Computed values

Formula  Symmetry  Method  Energy of mixing ΔE_mix (reference states: Ba₂MgS₂Br₂ and Ba₂MgS₂Cl₂, both in space group I4/mmm) [meV per atom]
Ba₂MgS₂BrCl  I4mm  r2SCAN+D3(BJ)  1.537